- rhombohedral magnesium cyanamide (R3̄m, rhombohedral): hybrid DFT (HSE06) theoretical lowest direct bandgap 5.87 eV, mass density 2.45 g/cm3, ΔE vs. competing phases -267 meV/atom
- alpha-ferric oxide (R3̄c, rhombohedral): hybrid DFT (HSE06) theoretical lowest direct bandgap 3.45 eV [expt.: smallest direct gap = 2.58 eV (corundum, photoelectrochemical spectral response)]
- trigonal Bi₂TeO₆ (P321, trigonal): hybrid DFT (HSE06) theoretical lowest direct bandgap 3.43 eV, bandgap calculated with spin–orbit coupling (SOC) 2.81 eV
- rhombohedral La₃AsTe₃ (R3c, rhombohedral): hybrid DFT (HSE06) theoretical lowest direct bandgap 1.29 eV